First-principles data

CoPtCu12 (R-3) by EAM (force field) (remark: not the ground state) => Debye temperature (elastic) 341.1 K
Ti2Si (P-62m), (10-10) face, 5.9 Å thick film by GAM => electron work function 3.9 eV
Zr4PtCu (P4/mmm), Pt_Zr^0 center (14-fold site), pure-element reservoirs, 24-atom supercell by optB88-vdW (remark: doubtful: it includes the strain energy of another functional's geometry) => formation enthalpy -0.2 eV
SrYSe2F (P4/nmm) by r2SCAN+D3(BJ)-ATM => atomic volume 24 Å³/atom